Task: estimate the DFT (r2SCAN) result for β-diniobium nitride.
Answer: density of states at the Fermi level 0.37 per eV per atom

Q: What does DFT (r2SCAN) give for NiCuZnGa (F-43m)?
A: The density of states at the Fermi level is 0.32 per eV per atom.

Q: What does DFT (r2SCAN) give for RhSc2 (I4/mcm)?
A: The density of states at the Fermi level is 1.01 per eV per atom.

Q: What does DFT (r2SCAN) give for In2Hf (Cmcm)?
A: The density of states at the Fermi level is 0.58 per eV per atom.

Q: What does DFT (r2SCAN) give for GaRhLa4 (C2/c)?
A: The density of states at the Fermi level is 0.78 per eV per atom.

Q: What does DFT (r2SCAN) give for TiMo4 (R-3m)?
A: The density of states at the Fermi level is 0.46 per eV per atom.

Q: What does DFT (r2SCAN) give for Ru2LaB2 (I4/mmm)?
A: The density of states at the Fermi level is 0.42 per eV per atom.

Task: estimate the DFT (r2SCAN) result for Pt4RuTa5 (P4/mmm).
Answer: density of states at the Fermi level 0.66 per eV per atom